DFT results

* amorphous Ta2O5 with 4.7 OH/nm², reaction [C6H6N]* + Ru(tmm)(CO)3 → [C6H6N]Ru(tmm)(CO)2* + CO (Ru(tmm)(CO)3 = tricarbonyl(trimethylenemethane)ruthenium) at a full inhibitor layer of aniline (bound by aniline + OH* → C6H6N* + H2O; 3.9 per nm²), less one molecule per cell,, A = 1.27 nm², P = 10 Pa: transition-state theory on rev-vdW-DF2//r2SCAN+rVV10 (remark: not checked against measurements; from a constrained structure, not a true saddle; one patch of a glass that a learned potential made; the slab has a lower form; with estimated vibrations) log10 of the site-normalised net rate (s⁻¹) at 150 °C, parallel reactions not considered -24.9, log10 of the site-normalised net rate (s⁻¹) at 250 °C, parallel reactions not considered -20.4, log10 of the site-normalised net rate (s⁻¹) at 350 °C, parallel reactions not considered -17.4
* Ru (0001), bare, reaction Hthd → C11H19O2* + H* (by C-H scission; Hthd = 2,2,6,6-tetramethyl-3,5-heptanedione (enol)), A = 1.57 nm², P = 10 Pa: transition-state theory on optB88-vdW//r2SCAN+rVV10 (remark: r2SCAN+rVV10 missed its lab check on sticking probabilities; assumes that the H is carried off) log10 of the site-normalised net rate (s⁻¹) at 150 °C, parallel reactions not considered 4.3, log10 of the site-normalised net rate (s⁻¹) at 250 °C, parallel reactions not considered 4.2, log10 of the site-normalised net rate (s⁻¹) at 350 °C, parallel reactions not considered 4.2, log10 of the site-normalised net rate (s⁻¹) at 450 °C, parallel reactions not considered 4.2
* a-SiO2 (4.1 OH/nm²) bearing O-MoOCl3* from O-H* + MoOCl4 → O-MoOCl3* + HCl, reaction MoOCl3* + H2 → MoHCl3(OH)*, A = 1.45 nm², P = 10 Pa: transition-state theory on HSE06-D3(BJ)//r2SCAN+rVV10 (remark: not checked against measurements; one patch of a glass that a learned potential made; the product can fall back, so it assumes a further step that takes 1 s; the slab has a lower form; with estimated vibrations) log10 of the site-normalised net rate (s⁻¹) at 150 °C, parallel reactions not considered -24.0, log10 of the site-normalised net rate (s⁻¹) at 250 °C, parallel reactions not considered -21.3, log10 of the site-normalised net rate (s⁻¹) at 350 °C, parallel reactions not considered -19.7, log10 of the site-normalised net rate (s⁻¹) at 450 °C, parallel reactions not considered -18.6
* W (110), bare, reaction SiMe3(NHSiMe3) → Si2C5H16N* + CH3* (SiMe3(NHSiMe3) = hexamethyldisilazane), A = 1.13 nm², P = 10 Pa: transition-state theory on r2SCAN+rVV10 (remark: this method missed its lab check on sticking probabilities; the product can fall back, so it assumes a further step that takes 1 s; with estimated vibrations) log10 of the site-normalised net rate (s⁻¹) at 150 °C, parallel reactions not considered 3.7, log10 of the site-normalised net rate (s⁻¹) at 250 °C, parallel reactions not considered 2.4, log10 of the site-normalised net rate (s⁻¹) at 350 °C, parallel reactions not considered 1.5, log10 of the site-normalised net rate (s⁻¹) at 450 °C, parallel reactions not considered 0.4
* amorphous Si3N4 with 4.3 NH2 and 4.3 NH per nm², reaction Mo(CO)6 → Mo(CO)5* + CO at a full inhibitor layer of benzotriazole (bound by benzotriazole + NH2* → C6H4N3* + NH3; 3.4 per nm²), less one molecule per cell,, 1.16 nm² cell, gas at 10 Pa: transition-state theory on ωB97M-V//r2SCAN+rVV10 (remark: not checked against measurements; its edge-sharing tetrahedra may be unusually reactive; one patch of a glass that a learned potential made; the slab has a lower form; with estimated vibrations) log10 of the site-normalised net rate (s⁻¹) at 150 °C, parallel reactions not considered -10.9, log10 of the site-normalised net rate (s⁻¹) at 250 °C, parallel reactions not considered -9.0, log10 of the site-normalised net rate (s⁻¹) at 350 °C, parallel reactions not considered -7.7
* bare Mo(110), reaction MoO2Br2 → MoO2Br* + Br* at a full inhibitor layer of (dimethylamino)trimethylsilane (bound by SiMe3(NMe2) → SiC5H14N* + ½ H2; 2.0 per nm²), 1.54 nm² cell, gas at 10 Pa: transition-state theory on rev-vdW-DF2//r2SCAN+rVV10 (remark: not checked against measurements; its electronic state is in doubt; other bonds change too; the inhibitors move aside, over an unknown barrier; the product can fall back, so it assumes a further step that takes 1 s; with estimated vibrations) log10 of the site-normalised net rate (s⁻¹) at 250 °C, parallel reactions not considered 0.7, log10 of the site-normalised net rate (s⁻¹) at 400 °C, parallel reactions not considered 0.5, log10 of the site-normalised net rate (s⁻¹) at 550 °C, parallel reactions not considered 0.4
* amorphous HfO2 with 6.7 OH per nm², reaction O-H* + Ta(NMe2)5 → O-Ta(NMe2)4* + HNMe2 (Ta(NMe2)5 = pentakis(dimethylamido)tantalum), 1.19 nm² cell, gas at 10 Pa: transition-state theory on ωB97M-V//r2SCAN+rVV10 (remark: r2SCAN+rVV10 missed its lab check on sticking probabilities; a lower, reacted state exists; an upper limit; no saddle was found; one patch of a glass that a learned potential made) log10 of the site-normalised net rate (s⁻¹) at 150 °C, parallel reactions not considered 4.1, log10 of the site-normalised net rate (s⁻¹) at 250 °C, parallel reactions not considered 4.1, log10 of the site-normalised net rate (s⁻¹) at 350 °C, parallel reactions not considered 4.0, log10 of the site-normalised net rate (s⁻¹) at 450 °C, parallel reactions not considered 4.0
* amorphous TiO2 with 4.1 OH/nm², reaction O-H* + TiCl4 → O-TiCl3* + HCl at a full inhibitor layer of aniline (bound by aniline + OH* → C6H6N* + H2O; 2.7 per nm²), less one molecule per cell,, A = 1.46 nm², P = 10 Pa: transition-state theory on r2SCAN+rVV10 (remark: not checked against measurements; one patch of a glass that a learned potential made; with estimated vibrations) log10 of the site-normalised net rate (s⁻¹) at 150 °C, parallel reactions not considered 1.1, log10 of the site-normalised net rate (s⁻¹) at 250 °C, parallel reactions not considered 3.5, log10 of the site-normalised net rate (s⁻¹) at 350 °C, parallel reactions not considered 4.1
* clean C54-TiSi2(001) surface, reaction MoOCl4 → MoOCl2* + Cl* + Cl* (in which further bonds part too), A = 1.57 nm², P = 10 Pa: transition-state theory on r2SCAN+rVV10 (remark: this method missed its lab check on sticking probabilities; a lower, reacted state exists; an upper limit; no saddle was found; other bonds change too; the slab has a lower form) log10 of the site-normalised net rate (s⁻¹) at 150 °C, parallel reactions not considered 4.2, log10 of the site-normalised net rate (s⁻¹) at 250 °C, parallel reactions not considered 4.2, log10 of the site-normalised net rate (s⁻¹) at 350 °C, parallel reactions not considered 4.1, log10 of the site-normalised net rate (s⁻¹) at 450 °C, parallel reactions not considered 4.1
* AlN(0001) with every outermost Al atom capped, 75% by NH2 and 25% by NH3, reaction N-H* + Ru(EtCp)(NC4H4) → N-Ru(NC4H4)* + EtCpH (Ru(EtCp)(NC4H4) = (ethylcyclopentadienyl)(pyrrolyl)ruthenium), A = 1.00 nm², P = 10 Pa: transition-state theory on rev-vdW-DF2//r2SCAN+rVV10 (remark: this method missed its lab check on sticking probabilities; a higher saddle may lie on the way; a lower path may exist; a structure isn't fully relaxed; crowded by its periodic images; the polar slab has an unscreened field; with estimated vibrations) log10 of the site-normalised net rate (s⁻¹) at 150 °C, parallel reactions not considered -22.5, log10 of the site-normalised net rate (s⁻¹) at 250 °C, parallel reactions not considered -18.2, log10 of the site-normalised net rate (s⁻¹) at 350 °C, parallel reactions not considered -15.3, log10 of the site-normalised net rate (s⁻¹) at 450 °C, parallel reactions not considered -13.4
* OH-covered Cu2O(100) (5.6 bridging OH per nm²), a model for native Cu oxide, reaction O-[C4H12NSi]* + Hf(NMe2)4 → O-Hf(NMe2)3* + [C4H12NSi]NMe2 (Hf(NMe2)4 = tetrakis(dimethylamido)hafnium) at a full inhibitor layer of bis(dimethylamino)dimethylsilane (bound by SiMe2(NMe2)2 + H* → SiC4H12N* + C2H7N; 1.4 per nm²), A = 1.43 nm², P = 10 Pa: transition-state theory on optB88-vdW//r2SCAN+rVV10 (remark: not checked against measurements; a higher saddle may lie on the way; an unconfirmed saddle; other bonds change too; with estimated vibrations) log10 of the site-normalised net rate (s⁻¹) at 150 °C, parallel reactions not considered -13.7, log10 of the site-normalised net rate (s⁻¹) at 250 °C, parallel reactions not considered -12.2, log10 of the site-normalised net rate (s⁻¹) at 350 °C, parallel reactions not considered -11.0
* clean TiN (100) facet, reaction [C6H4N3]* + Ru(EtCp)2 → EtCp* + [C6H4N3]Ru(EtCp)* (Ru(EtCp)2 = bis(ethylcyclopentadienyl)ruthenium) at a full inhibitor layer of benzotriazole (bound by benzotriazole → C6H4N3* + ½ H2; 5.0 per nm²), less one molecule per cell,, A = 1.78 nm², P = 10 Pa: transition-state theory on rev-vdW-DF2//r2SCAN+rVV10 (remark: not checked against measurements; from a constrained structure, not a true saddle; the final products' energy is unknown; with estimated vibrations) log10 of the site-normalised net rate (s⁻¹) at 150 °C, parallel reactions not considered -107.3, log10 of the site-normalised net rate (s⁻¹) at 250 °C, parallel reactions not considered -87.0, log10 of the site-normalised net rate (s⁻¹) at 350 °C, parallel reactions not considered -73.1
* amorphous Al2O3 with 7.2 OH/nm², reaction O-H* + MoCp2H2 → O-MoH2(C5H5)* + CpH (MoCp2H2 = bis(cyclopentadienyl)dihydridomolybdenum) at a full inhibitor layer of (dimethylamino)trimethylsilane (bound by SiMe3(NMe2) + H* → SiC3H9* + C2H7N; 2.7 per nm²), A = 1.11 nm², P = 10 Pa: transition-state theory on optB88-vdW//r2SCAN+rVV10 (remark: not checked against measurements; from a constrained structure, not a true saddle; one patch of a glass that a learned potential made; the final products' energy is unknown; the slab has a lower form; with estimated vibrations) log10 of the site-normalised net rate (s⁻¹) at 150 °C, parallel reactions not considered -41.9, log10 of the site-normalised net rate (s⁻¹) at 250 °C, parallel reactions not considered -34.1, log10 of the site-normalised net rate (s⁻¹) at 350 °C, parallel reactions not considered -28.7
* Cu (111), bare, reaction HfCpCl3 → HfCl3* + C5H5* (HfCpCl3 = trichloro(cyclopentadienyl)hafnium) at a full inhibitor layer of acetylacetone (enol) (bound by Hacac → C5H7O2* + ½ H2; 2.7 per nm²), A = 1.48 nm², P = 10 Pa: transition-state theory on r2SCAN+rVV10 (remark: not checked against measurements; from a constrained structure, not a true saddle; includes a rearrangement of the surface; the inhibitors move aside, over an unknown barrier; the product can fall back, so it assumes a further step that takes 1 s; with estimated vibrations) log10 of the site-normalised net rate (s⁻¹) at 150 °C, parallel reactions not considered -1.2, log10 of the site-normalised net rate (s⁻¹) at 250 °C, parallel reactions not considered -1.2, log10 of the site-normalised net rate (s⁻¹) at 350 °C, parallel reactions not considered -2.2
* a-MoO3 surface (4.1 OH nm⁻²) representing the native oxide of molybdenum, reaction O-H* + Hf(NMe2)4 → O-Hf(NMe2)3* + HNMe2 (Hf(NMe2)4 = tetrakis(dimethylamido)hafnium) at a full inhibitor layer of aniline (bound by aniline + OH* → C6H6N* + H2O; 2.7 per nm²), A = 1.46 nm², P = 10 Pa: transition-state theory on r2SCAN+rVV10 (remark: not checked against measurements; a structure isn't fully relaxed; from a constrained structure, not a true saddle; its electronic state is in doubt; one patch of a glass that a learned potential made; with estimated vibrations) log10 of the site-normalised net rate (s⁻¹) at 150 °C, parallel reactions not considered -1.0, log10 of the site-normalised net rate (s⁻¹) at 250 °C, parallel reactions not considered 1.7, log10 of the site-normalised net rate (s⁻¹) at 350 °C, parallel reactions not considered 1.7